r2SCAN gives Ba3TiO5 [P4/ncc, No. 130] a density of 5.57 g/cm^3, a decomposition energy (negative if stable) of -11 meV per atom and a cohesive energy of the solid of 5.96 eV per atom.
RPBE predicts that a Cr5Se8(001) slab [C2/m, No. 12] (slab: large) has a RPBE-calculated hydrogen adsorption energy ΔE_H* of -0.07 eV, a DFT-RPBE OH adsorption energy of 0.39 eV and a RPBE adsorption energy difference ΔE_H − ΔE_OH of -0.46 eV.
r2SCAN gives the (0001) surface of Ti2Cu2O [P-3m1] a work function φ of 3.98 eV.
r2SCAN predicts that skutterudite-type NiP3 has a modulus of rigidity of 84 GPa and a Young modulus of 206 GPa.